Simulation summary

When gaseous SiCl3(dmae)⁺ (doublet, cation of: trichloro(2-dimethylaminoethoxy)silane) is calculated with ωB97X-D3(BJ), the smallest ∠(Cl–Si–N) is 78 degrees, the widest Cl–Si–N angle is 132 degrees, the smallest ∠(Cl–Si–O) is 106 degrees, the widest Cl–Si–O angle is 110 degrees and the θ(N–Si–O) is 31 degrees.